First-principles data

copper (Cu) (Fm-3m), W-F pair (W on Cu's site and F on Cu's site), 108-site supercell, 4.11 Å apart, on lattice sites 3.57 Å apart, sharing no host neighbours by PBEsol on rescaled r2SCAN geometries (remark: the same calculation in r2SCAN missed its lab check on indium's pairs in Cu and Ag) → E_bind (> 0 attractive, < 0 repulsive) -0.018 eV
added Ir atom in a-Si3N4, Fermi energy at midgap by HSE06 on r2SCAN geometries (remark: not checked against measurements; a learned potential made the glass; no lower charge was tried; the guest binds to a flaw of the glass in some cells) → lowest-energy charge state -1 e
gaseous SbBr, name: antimony monobromide by ωB97M-V//ωB97X-D3(BJ) (remark: not checked against measurements) → vertical ionization potential 8.29 eV, IE_ad 8.22 eV, VEA 1.48 eV, AEA 1.62 eV, vertical detachment energy (VDE) of the anion 1.68 eV
stack of Al2O3 on Ga-terminated GaSb(001), interface 2, the lower cation-terminated (001) face of GaSb against Al2O3 by HISS (remark: one small model of the interface; the same calculation in HSE06 missed its lab check) → valence band edge of GaSb relative to that of amorphous Al2O3 4.43 eV, conduction-band discontinuity ΔE_c, amorphous Al2O3 minus GaSb 1.20 eV
perovskite-phase LaScO3, (001) epitaxial film at a biaxial misfit strain of -2%, P21/m phase by DD-PBE0 on r2SCAN+rVV10 geometries (remark: not checked against measurements) → calculated E_gap 6.05 eV
the gas-phase reaction SiHCl3 + HF → SiHFCl2 + HCl by ωB97M(2)//PBE0-D3(BJ) (remark: not checked against measurements; the barrier from the reactants' complex may be much higher) → ΔH^‡ at 298 K for one step, referenced to isolated reactants 114.8 kJ mol⁻¹
Ti(0001) with one Ti atom 2.2 Å below the surface replaced by I by RPBE on rescaled rev-vdW-DF2 geometries (remark: the same calculation in rev-vdW-DF2 missed its lab check on pure metals; magnetic, but relaxed without spin) → I_Ti defect formation energy with chemical potentials fixed by gas-phase HI minus ½ H2 for I and the elemental solid for Ti 1.66 eV
low-density amorphous structure of InGaZnO4 at 4.75 grams per cubic centimetre, In atom (with a share of the trapped electrons; neighbours O at 2.10, 2.23, 2.31, 2.43 and 2.45 Å; nearest metal In at 2.81 Å; 2.02 Å from the defect) at an O vacancy (charge 0; the missing O was bonded to 3 In and 1 Ga; nearest metals In at 2.0 Å, Ga at 2.0 Å, In at 2.2 Å, In at 2.5 Å and Zn at 3.5 Å) by r2SCAN ΔSCF (remark: not checked against measurements; a learned potential made the glass) → In 3d binding energy relative to the average for indium in the defect-free film -0.34 eV
initial complex formed between NbF5 and SiF2 in the gas phase en route to the insertion product Nb(SiF3)F4, spin multiplicity 1 by ωB97M-V//ωB97X-D3(BJ) (remark: not checked against measurements) → enthalpy change from the free reactants at 298 K -54.2 kJ mol⁻¹
zincblende carborundum, substitutional vanadium impurity at the Si site by DD-RSH-CAM (remark: a lower state may be missing; this method missed its lab check on levels) → no-phonon line energy for hole trapping by the defect in charge state 0 1.10 eV, lattice reorganization energy λ (h⁺ capture, initial q = 0) 0.36 eV, ⟨ħω⟩ (h⁺ capture, initial q = 0) 92 meV, Huang–Rhys factor S (lower bound, hole capture, q = 0) 3.9, classical activation barrier to radiationless hole capture at a centre of charge 0 0.38 eV, peak photon energy emitted if hole capture by the 0 charge state is radiative 0.74 eV
hydroxylated hexagonal La2O3(0001) surface with 10.0 OH/nm², band of the O-H stretch of weakly hydrogen-bonded OH bonded to three La (one mode per cell), 1.2 nm² surface cell by PBEsol (remark: one of several forms of this termination) → mean internuclear distance r of the bonds taking part in the stretch 0.983 Å
thermal ALD of Rh on Rh(111) from [RhCl(CO)2]2, then O3, doses: 10 Pa for 2 s then 100 Pa for 10 s, with 5 s purges by a mean-field microkinetic model on optB88-vdW//rev-vdW-DF2 (worse than guessing on published processes) (remark: this model missed its lab check; the model has no sink for the precursor's carbon, so any that stays limits growth; no sign that the precursor is stable; near this end, a gap in growth may be false, as a full layer can jam in the model) → highest temperature of the ALD window, scanned from 50 to 400 °C 275 °C
Mo (Im-3m), free-standing 4.01 nm thick (110) film, 18 atomic layers, 300 K, current along [1-1-1] by PBEsol + non-self-consistent spin-orbit coupling on rescaled r2SCAN geometries (remark: not checked against measurements) → ballistic conductance per unit width at E − E_F = -0.2 eV 61.6 G₀/nm, ballistic conductance per unit width at E − E_F = -0.1 eV 63.4 G₀/nm, ballistic conductance per unit width at E − E_F = +0.1 eV 69.8 G₀/nm, ballistic conductance per unit width at E − E_F = +0.2 eV 76.1 G₀/nm
2H-molybdenum(IV) sulfide (P63/mmc), (F_S + N_S) complex, 2H polytype, at the measured lattice, charge 0, atom: Mo with 1 N at 1.98 Å, 1 F at 2.27 Å and 4 S at 2.39 to 2.40 Å, 2.0 Å from the defect by r2SCAN ΔSCF (remark: such values missed their lab check, which had only other elements) → ΔBE(Mo 3d) vs. defect-free bulk 0.34 eV, initial-state contribution to the Mo 3d core-level shift relative to the perfect crystal 0.35 eV, ΔE_B(Mo 3d) due to final-state effects (vs. the pristine host) -0.01 eV
gaseous PMe2Cl by PBE0-D3(BJ) → interatomic distance between the central phosphorus atom and the carbon atom of the ligand 1.831 Å, interatomic distance between the central phosphorus atom and the chlorine atom of the ligand 2.078 Å, q_IAO of the central P 0.64 e, atoms-in-molecules (AIM) charge of the central P atom 1.58 e
Ta(NH3)I3 adsorbed on the N termination of epsilon-TaN(10-11) by rev-vdW-DF2 (remark: some starts fell apart, so it may be short-lived) → net Bader charge of the adsorbate -0.18 e, work function change upon adsorption at one adsorbate per 1.12 nm² -0.66 eV, highest harmonic vibrational frequency of the adsorbate 3404 cm^-1